DFT results

We ran r2SCAN on LiZn2Be2AlS6 [Pna21] and found that its density-of-states mass of the electrons is 1.66 mₑ, its density-of-states mass of the holes is 2.09 mₑ, its electrons' least distance to the next band, among the states near their edge is 0.00 eV, its electron mass in the lightest direction is 0.36 mₑ, its electron mass in the heaviest direction is 2.77 mₑ and its distance from the electrons' edge to the other spin's is 0.00 eV.

When SiC (silicon carbide) [Pnnm] is calculated with r2SCAN, the density-of-states mass of the electrons is 0.60 mₑ, the density-of-states mass of the holes is 1.97 mₑ, the electrons' least distance to the next band, among the states near their edge is 0.50 eV, the electron mass in the lightest direction is 0.28 mₑ, the electron mass in the heaviest direction is 0.44 mₑ and the distance from the electrons' edge to the other spin's is 0.00 eV. Experimentally, SiC (phase not stated) has an electron mass of 0.6 m_e (mean value).

When CdBeTe2 [Pna21] is calculated with r2SCAN+rVV10, without spin-orbit coupling, at 300 K, the density-of-states mass of the electrons is 1.26 mₑ and the density-of-states mass of the holes is 0.89 mₑ.

We ran r2SCAN+rVV10, without spin-orbit coupling, at 300 K on As2S9 [R32] and found that its density-of-states mass of the electrons is 4.02 mₑ and its density-of-states mass of the holes is 9.35 mₑ.

When Sr2Mn2OF6 [Fd-3m] is calculated with r2SCAN+rVV10, the density-of-states mass of the electrons is 0.55 mₑ, the density-of-states mass of the holes is 7.09 mₑ, the electrons' least distance to the next band, among the states near their edge is 0.75 eV, the electron mass in the lightest direction is 0.56 mₑ, the electron mass in the heaviest direction is 0.56 mₑ and the distance from the electrons' edge to the other spin's is 0.00 eV.

We ran r2SCAN+rVV10, without spin-orbit coupling, at 300 K on (AsH3)(H2S)7(As4S4)4 [P1] and found that its density-of-states mass of the electrons is 3.19 mₑ and its density-of-states mass of the holes is 3.73 mₑ.

We ran r2SCAN, without spin-orbit coupling, at 300 K on 2H delafossite silver aluminate and found that its density-of-states mass of the electrons is 0.65 mₑ and its density-of-states mass of the holes is 17.36 mₑ.

When GeSi2O6 [C2/c] is calculated with r2SCAN+rVV10, the density-of-states mass of the electrons is 0.54 mₑ, the density-of-states mass of the holes is 2.79 mₑ, the electrons' least distance to the next band, among the states near their edge is 2.03 eV, the electron mass in the lightest direction is 0.50 mₑ, the electron mass in the heaviest direction is 0.62 mₑ and the distance from the electrons' edge to the other spin's is 0.00 eV.

We ran r2SCAN+rVV10 on Cd(OH)F (cadmium hydroxyfluoride) [P63mc] and found that its density-of-states mass of the electrons is 0.39 mₑ, its density-of-states mass of the holes is 4.92 mₑ, its electrons' least distance to the next band, among the states near their edge is 2.21 eV, its electron mass in the lightest direction is 0.36 mₑ, its electron mass in the heaviest direction is 0.47 mₑ and its distance from the electrons' edge to the other spin's is 0.00 eV.

When 3R-YCuO2 is calculated with r2SCAN, the density-of-states mass of the electrons is 1.70 mₑ, the density-of-states mass of the holes is 13.85 mₑ, the mean hole mass in r2SCAN is 3.20 mₑ, the electrons' least distance to the next band, among the states near their edge is 1.65 eV, the electron mass in the lightest direction is 0.68 mₑ and the electron mass in the heaviest direction is 0.82 mₑ.

We ran r2SCAN+rVV10 on TlSc3(BO3)4 [R32] and found that its density-of-states mass of the electrons is 0.75 mₑ, its density-of-states mass of the holes is 11.32 mₑ, its electrons' least distance to the next band, among the states near their edge is 3.68 eV, its electron mass in the lightest direction is 0.68 mₑ, its electron mass in the heaviest direction is 1.06 mₑ and its distance from the electrons' edge to the other spin's is 0.00 eV.

We ran r2SCAN on DyLuCu2O4 [R-3m] and found that its density-of-states mass of the electrons is 0.74 mₑ, its density-of-states mass of the holes is 13.99 mₑ, its mean hole mass in r2SCAN is 2.95 mₑ, its electrons' least distance to the next band, among the states near their edge is 1.02 eV, its electron mass in the lightest direction is 0.51 mₑ and its electron mass in the heaviest direction is 0.92 mₑ.

We ran r2SCAN+rVV10 on InBrCl2 [C2/c] and found that its density-of-states mass of the electrons is 0.49 mₑ, its density-of-states mass of the holes is 7.18 mₑ, its electrons' least distance to the next band, among the states near their edge is 0.19 eV, its electron mass in the lightest direction is 0.48 mₑ, its electron mass in the heaviest direction is 0.55 mₑ and its distance from the electrons' edge to the other spin's is 0.00 eV.

We ran r2SCAN+rVV10 on CaSnF6 [R-3] and found that its density-of-states mass of the electrons is 0.71 mₑ, its density-of-states mass of the holes is 36.98 mₑ, its electrons' least distance to the next band, among the states near their edge is 4.12 eV, its electron mass in the lightest direction is 0.71 mₑ, its electron mass in the heaviest direction is 0.73 mₑ and its distance from the electrons' edge to the other spin's is 0.00 eV.

We ran r2SCAN+rVV10 on Li6MgTe4 [Fd-3m] and found that its density-of-states mass of the electrons is 0.80 mₑ, its density-of-states mass of the holes is 3.18 mₑ, its electrons' least distance to the next band, among the states near their edge is 0.00 eV, its electron mass in the lightest direction is 0.37 mₑ, its electron mass in the heaviest direction is 0.37 mₑ and its distance from the electrons' edge to the other spin's is 0.00 eV.

We ran a calculation of effective masses (r2SCAN on HSE06's structure, without spin-orbit coupling) on ZnAs2O4 (zinc metaarsenite) [P42/mbc] and found that its density-of-states mass of the electrons is 1.07 mₑ, its density-of-states mass of the holes is 3.59 mₑ, its mean hole mass is 1.80 mₑ, its electrons' least distance to the next band, among the states near their edge is 0.22 eV, its electron mass in the lightest direction is 0.76 mₑ and its electron mass in the heaviest direction is 1.35 mₑ.